First-principles data

amorphous Si$_{46}$N$_{32}$C$_{26}$H$_{28}$ (SiCN:H, [H] = 21 at.%), reaction Si-H + H2 → Si-H + H2 of one molecule with one Si-H bond, at one 1.49 Å bond picked as typical, with the attacked Si bonded to 1 H, 2 N and 1 C, and the leaving H to 1 Si, in the product / r²SCAN+rVV10 (remark: the glass is a bond-switching model) / distance from the molecule-derived attacking H to the attacked Si site 1.49 Å